DFT results

Task: estimate the DFT-r2SCAN result for FeO4Ta (C2/m).
Answer: Fe–neighbour distance averaged over the 6 closest atoms 2.036 Å

Task: estimate the DFT-r2SCAN result for Fe3O12Sc4V (P-1).
Answer: Fe–neighbour distance averaged over the 6 closest atoms 2.027 Å